Ag2Au4Zn (Cmmm)
functional: r²SCAN
mean Bader basin volume (Ag): 17.7 Å³
mean Bader basin volume (Au): 18.5 Å³
mean Bader basin volume (Zn): 11.0 Å³

Ta2TeSe2 (#11)
functional: r²SCAN
states at Fermi level with spin-orbit coupling: 0.34 per eV per atom

AuMnZr2 (#123)
functional: r²SCAN
plasma frequency: 4.88 eV
rms Fermi velocity: 5.33 ×10⁵ m/s
resistivity times mean free path: 11.7 ×10⁻¹⁶ Ω m²
lowest plasma frequency: 4.80 eV
highest plasma frequency: 4.92 eV
resistivity times mean free path along best axis: 11.1 ×10⁻¹⁶ Ω m²

C12H12AgN3O5 (#2)
functional: r2SCAN+rVV10
gap slope with pressure: 1.0 meV/GPa
calculated gap slope with log volume: -0.02 eV
calculated least direct gap slope with log volume: -0.19 eV
hydrostatic bulk modulus: 16.9 GPa